We ran r2SCAN on ScPo [P63/mmc, No. 194] and found that its average DOS within approximately ±0.2 eV of the Fermi level is 0.916 states/eV per atom.